Simulation summary

Formula  Space group  Case  Method  Result
rhombohedral Ga$_{4}$Al$_{2}$N$_{3}$AsP$_{2}$  R3  -  WC  average DOS within approximately ±0.4 eV of the Fermi level 0.083 states/eV per atom
hexagonal Mg$_{2}$La  P6$_{3}$/mmc  La$_{\mathrm{Mg}}^{0}$ (site 2 of 2), 36-atom cell  N12-SX  average DOS within approximately ±0.4 eV of the Fermi level 0.830 states/eV per atom
orthorhombic Ti$_{5}$B$_{6}$  Cmmm  Hf$_{\mathrm{Ti}}$ (site 3 of 3), 1 in 20  r2SCAN+SOC  average DOS within approximately ±0.4 eV of the Fermi level 0.435 states/eV per atom
monoclinic Sn$_{5}$HgSe$_{6}$  C2/m  -  r2SCAN meta-GGA  average DOS within approximately ±0.4 eV of the Fermi level 0.256 states/eV per atom
rhombohedral CoAg$_{3}$Al$_{3}$  R3m  V$_{\mathrm{Ag}}^{0}$ (site 1 of 3), 28-atom cell  r2SCAN meta-GGA  average DOS within approximately ±0.4 eV of the Fermi level 0.372 states/eV per atom; spin polarisation near the Fermi level -15.43 %; total magnetization of the cell 6.78 Bohr magnetons; largest local spin magnetic moment μ$_{spin}$ 1.805 Bohr magnetons
trigonal Cu$_{8}$In$_{3}$Sn  P3m1  V$_{\mathrm{In}}^{0}$ (next to 12 Cu, 1 In and 3 Sn), 36-atom cell  r2SCAN+D3(BJ)-ATM  average DOS within approximately ±0.4 eV of the Fermi level 0.265 states/eV per atom
tetragonal NbRh  P4/mmm  -  LAK  average DOS within approximately ±0.4 eV of the Fermi level 0.854 states/eV per atom
Ta2NbNi3Al6  Cm  neutral Ni vacancy (next to 4 Al, 3 Ni and 4 Ta), 36-atom cell  HSE06 hybrid DFT  average DOS within approximately ±0.4 eV of the Fermi level 0.476 states/eV per atom